r2SCAN+rVV10 gives the reaction NH2* → NH2(g) (desorption of a radical) at a surface C atom on otherwise H-terminated diamond (111) surface (neighbouring C capped by H, 0.88 nm² simulation cell) a d(C–N) before cleavage of 1.47 Å.